DFT results

| formula | case | functional | remark | result |
|---|---|---|---|---|
| Al vacancy in the near-interface region of Si3N4 on polar-face Al0.25Ga0.75N | 1.4 Å into Al0.25Ga0.75N from interface 2, N-polarity (000-1) face of Al0.25Ga0.75N touching Si3N4, 4 bonds to N | HISS | one site in one model; a metastable level in HSE06; includes a wider rearrangement of the stack; not converged with the cell's size; the same calculation in HSE06 missed its lab check | Et − Ev (+1/-2), Al0.25Ga0.75N 2.50 eV |
| Al vacancy in the near-interface region of SiO2 on polar-face Al0.25Ga0.75N | 3.9 Å into Al0.25Ga0.75N from interface 2, N-polarity (000-1) face of Al0.25Ga0.75N touching SiO2, 4 bonds to N | r2SCAN | one site in one model; not converged with the cell's size; an unsure charge correction; the same calculation in HSE06 missed its lab check | Et − Ev (-2/-3), Al0.25Ga0.75N 1.63 eV |
| O on N's site with added H near the interface of Al2O3 on Al0.25Ga0.75N(0001) | 3.6 Å into the Al0.25Ga0.75N from its (0001) gallium-face interface with Al2O3 (interface 1) | HSE06 | one site in one model; a metastable level; the passivant doesn't stay bonded at the defect; this method missed its lab check | Et − Ev (+2/+1), Al0.25Ga0.75N 3.42 eV; Et − Ev (+1/0), Al0.25Ga0.75N 1.12 eV |